1. rhodium silicide (RhSi) (space group P2_13), anti-site disordering, long-range order parameter S = 0.75, with 1 fully ordered and 0 fully disordered: PBEsol (remark: the lattice partly rebuilt itself on relaxing; not fully relaxed) closest Rh···Rh contact 2.57 angstrom, shortest Rh–Si distance 2.23 angstrom, closest Si···Si contact 2.37 angstrom